[DFT (PBEsol)] α-cristobalite SiO2(101) with 4.9 single silanols per nm², band of the O-H stretch of OH bonded to Si (4 modes per cell), 1.6 nm² cell: average length of the bonds undergoing the stretching vibration = 0.979 Å
[r²SCAN+rVV10] H/Si(100)-(2×1) at 1 ML coverage (one H on each dimerized Si), band of the Ru-C stretch of CH bonded to two C and Ru (mixed with the motion of the slab's own bonds; Ru-Si stretch of Si bonded to Ru and four Si; the lower in wavenumber of 2 such; one mode per cell) at the reacting site after the step Si-H* + RuCp2 → Si-Ru(C5H5)* + CpH, 1.2 nm² surface cell (remark: the product may have lower forms): average length of the bonds undergoing the stretching vibration = 2.221 Å, Cartesian interatomic force constant along the bond = 4.9 eV/Å²